{"formula": "orthorhombic ordered Sn0.5Si0.5HfO4", "sg": "Pmmm, No. 47", "case": "Bi substituting for Hf (site 2 of 2), 1 of 6 replaced", "xc": "DFT-HSE06", "calculated largest energy gap near the Fermi level [eV]": 2.227, "calculated ε(lowest unoccupied) − ε(highest occupied) [eV]": 0.000}
{"formula": "wurtzite cadmium oxide (10-10)", "sg": "P63mc, No. 186", "case": "6.2 Å thick layer", "xc": "DFT-PBE", "EA [eV]": 5.11}
{"formula": "W2MoS3Se3", "case": "Br substituting for S (site 2 of 3) in a sheet, 1 of 9 replaced", "xc": "DFT-PBE", "total magnetic moment per cell [μB]": 1, "maximum spin magnetic moment on a single atom [μB]": 0.352}
{"formula": "tetragonal ordered Hf0.75Ti0.25O2", "sg": "I-42m, No. 121", "case": "neutral interstitial F atom, 24-atom cell, chemical potentials of the pure elements", "xc": "SCAN", "remark": "doubtful: it includes the strain energy of another functional's geometry", "energy of formation [eV]": 0.53}
{"formula": "β-lithium antimonide", "case": "neutral Sb vacancy, simulation box of 32 atoms", "xc": "PBE0", "calculated ε(lowest unoccupied) − ε(highest occupied) [eV]": 0.020, "maximum spin magnetic moment on a single atom [μB]": 0.019}
{"formula": "orthorhombic ZrTiNiSi3", "sg": "Amm2, No. 38", "xc": "DFT-r2SCAN", "density of electronic states g(E) within roughly 0.2 eV on either side of the Fermi level [states/eV per atom]": 0.695}
{"formula": "InAlSbAs", "sg": "Pmn21", "xc": "DFT-PBE", "density of electronic states g(E) within roughly 0.4 eV on either side of the Fermi level [states/eV per atom]": 0.027}
{"formula": "zinc-blende indium antimonide (110)", "sg": "F-43m, No. 216", "case": "13.8 Å thick layer", "xc": "DFT-PBE", "EA [eV]": 3.95, "observed": "electron affinity 4.59 eV (single crystal, (110) face, photoelectric threshold minus gap)"}
{"formula": "cubic silver oxide (111)", "sg": "Pn-3m, No. 224", "case": "8.1 Å thick layer", "xc": "HSEsol", "calculated band gap [eV]": 1.56, "observed": "bulk Ag2O (Pn-3m): band gap 1.2 eV (300 K)"}
{"formula": "defect chalcopyrite CdGa2Se4", "sg": "I-4", "case": "neutral Cd vacancy, under +3% of biaxial strain in the (001) plane, 35-atom cell", "xc": "DFT (LDA)", "total magnetic moment per cell [μB]": 0.029, "maximum spin magnetic moment on a single atom [μB]": 0.005}
{"formula": "monoclinic ordered W0.5Mo0.5Te2", "sg": "Cm, No. 8", "case": "ultrathin sheet, 1 layer thick", "xc": "r2SCAN+rVV10", "EA [eV]": 3.81}
{"formula": "cubic manganese sulfide (MnS)", "sg": "Fm-3m, No. 225", "case": "Cr substituting for Mn, 12.5% Cr substitution", "xc": "DFT-PBEsol", "remark": "not the ground state", "density of electronic states g(E) within roughly 0.4 eV on either side of the Fermi level [states/eV per atom]": 0.607, "spin polarization near E_F [%]": -19.65, "total magnetic moment per cell [μB]": 32.35, "maximum spin magnetic moment on a single atom [μB]": 3.897}
{"formula": "CdZnNb2O7", "sg": "C2", "xc": "DFT-PBE", "remark": "doubtful", "directional harmonic mean hole mass ⟨1/m_h*⟩⁻¹ [m0]": 2.677}
{"formula": "monoclinic ordered Ge1.5Si1.5N4", "sg": "C2, No. 5", "case": "O substituting for N (site 2 of 4), 1 of 16 replaced", "xc": "DFT-PBEsol", "unit-cell edge length a [Å]": 9.352, "b lattice parameter [Å]": 6.719, "c-axis length [Å]": 6.530, "average bond length at the dopant site (3 nearest neighbors) [Å]": 1.925, "ΔV_atom/V_atom [%]": 1.703}
{"formula": "IrCo", "sg": "C2/m", "case": "(001) surface, 17.3 Å film", "xc": "RPBE", "remark": "doubtful: it includes the strain energy of another functional's geometry", "specific surface energy [J/m^2]": 2.89}
{"formula": "TiW2", "sg": "Cmmm", "case": "(010) surface, 13.5 Å film", "xc": "DFT-r2SCAN", "workfunction [eV]": 4.63}